Simulation summary

| Compound | Space group | Functional | Remark | Energy of formation [eV per atom] |
|---|---|---|---|---|
| BaCaCu4Si4N2 | Cmmm | r2SCAN | - | -0.51 |
| LaZnGe<sub>3</sub> | I-4m2 | r2SCAN | - | -0.30 |
| Nb<sub>2</sub>Mo<sub>3</sub>N<sub>5</sub> | P-6m2 | r2SCAN | - | -0.76 |
| LiSnSb | P3m1 | r²SCAN+rVV10 | - | -0.23 |
| Pb₃STeSe | Cmcm | TPSS | doubtful: it includes the strain energy of another functional's geometry | -0.49 |
| YScPt<sub>4</sub>Zn<sub>6</sub> | Immm | HSE06 | - | -0.81 |
| Al5P3Se3 | Pmm2 | LDA | - | -0.70 |
| Mg<sub>2</sub>SnSiO<sub>6</sub> | R3 | vdW-DF2 | - | -2.59 |
| Ta4Pd | Fmmm | HSE06 | - | -0.16 |
| Ge<sub>8</sub>SSe<sub>6</sub>Te | Cmmm | r2SCAN | - | -0.11 |
| BaPdZn<sub>2</sub> | R3m | r2SCAN | - | -0.46 |
| Au2Ga2Se3S | Cm | PBEsol | - | -0.32 |
| Al2TaNbO8 | Immm | PBEsol | - | -2.93 |
| CsLiMgO<sub>2</sub> | C2/m | PBEsol | - | -1.94 |
| Lu<sub>3</sub>GeSe<sub>2</sub> | Immm | r²SCAN-L | - | -1.55 |
| MgIn2 | Cmmm | HSE06 | doubtful: it includes the strain energy of another functional's geometry | -0.03 |